DFT results

[DFT-r2SCAN] Y-Al-Sn compound Y2Al3Sn (Pmm2): ε″ (interband, 3 eV) = 15, ε″ (interband, 5 eV) = 7.6
[DFT-r2SCAN] Sc-Fe-Sn compound ScFe6Sn6 (P6/mmm): ε″ (interband, 3 eV) = 20, ε″ (interband, 5 eV) = 11